formula & case & theory & remark & result \\
\hline
gaseous FeF2(CO)4 & name: tetracarbonyldifluoroiron & ωB97M-V//ωB97X-D3(BJ) & not checked against measurements & vertical detachment energy of the rearranged negative ion 3.26 eV \\
gaseous HfF4(NHMe2) & name: (dimethylamine)tetrafluorohafnium & r2SCAN-D4//ωB97X-D3(BJ) & not checked against measurements; the ion is at best metastable & anion vertical electron detachment energy (VEDE) 0.98 eV \\